First-principles data

a-SiO2 (4.1 OH/nm²), MoCl5 adsorbed on a full inhibitor layer of acetic acid (bound by AcOH + OH* → C2H3O2* + H2O; 3.4 per nm²), 1.45 nm² cell
functional: r2SCAN+rVV10
remark: one patch of a glass that a learned potential made; the slab has a lower form
nearest-neighbour distance from the molecule's Mo to inhibitor O: 2.13 angstrom
precursor Mo height relative to the top of the undisturbed layer (highest heavy atom): 0.5 angstrom
total Bader charge of the adsorbed molecule: -0.12 e